| Compound | Symmetry | Theory | Cohesive energy [eV atom⁻¹] |
|---|---|---|---|
| Sr3AsP | P3m1 | AFQMC | 3.486 |